Q: What does SevenNet-l3i5 (machine-learned potential) give for Er2BiTe in R-3m?
A: The ΔH_f is -1.04 eV atom⁻¹.